{"compound": "CaZn₂Sb₂", "space_group": "P-3m1", "system": "(10-12) surface", "method": "r2SCAN+rVV10", "γ_surf [J m⁻²]": 0.62}
{"compound": "WMoO₄", "space_group": "Cmmm", "method": "r2SCAN+U, with HSE06's ε∞", "maximum zone-center phonon frequency with LO-TO splitting [cm⁻¹]": 772, "maximum principal refractive index n_max": 3.05}
{"compound": "Mg₂V₄O₉", "space_group": "C2/c", "method": "r2SCAN meta-GGA", "theoretical density [g/cc]": 4.41, "energy relative to competing phases [meV/atom]": 23}
{"compound": "MgZn₂O₃", "space_group": "Cmc2₁", "system": "temperature: 300", "method": "Boltzmann equation in r2SCAN", "directionally averaged lattice thermal conductivity κ_L at 300 K from the r2SCAN phonon BTE [W/(m·K)]": 26.07, "minimum principal component of κ_ph(300 K) from the BTE at the r²SCAN level [W/(m·K)]": 23.52, "lattice thermal conductivity anisotropy ratio κ_max/κ_min at 300 K (BTE, r2SCAN)": 1.28, "mode-averaged phonon linewidth normalized by frequency at 300 K with the r2SCAN meta-GGA [%]": 0.9, "wave-like tunneling fraction of the lattice thermal conductivity at 300 K calculated with r2SCAN [%]": 0.79}
{"compound": "LiTiGa6", "space_group": "P4/mmm", "system": "spin-orbit: if heavy", "method": "phonons alone in r2SCAN, at 300 K", "ρ_ph(300 K) from r2SCAN with any SOC correction [μΩ·cm]": 25.26, "conduction-electron mean free path at 300 K calculated with r2SCAN plus any correction for spin-orbit interaction [nm]": 5.6}
{"compound": "Cd2Sn2SbP3", "space_group": "C2", "method": "strained cells' levels (r2SCAN, without spin-orbit coupling)", "deformation potential constant for holes [eV]": 1.3}
{"compound": "BeB₂C₂", "space_group": "Pmmn", "method": "r2SCAN meta-GGA", "bulk elastic modulus [GPa]": 202}
{"compound": "RhPdSn", "space_group": "Pnma", "method": "r2SCAN meta-GGA", "second-largest principal plasma energy ħω_p as a fraction of the largest": 0.81, "flat-surface absorptance averaged over the solar spectrum [%]": 41, "light transmittance τ_v of a layer of thickness 10 nm under daylight illumination [%]": 28, "Q_LSP (−ε′/ε″) at 633 nm": 0.18, "optical reflectance for 633 nm light [%]": 55, "polarization-dependent reflectance difference (633 nm) [points]": 9}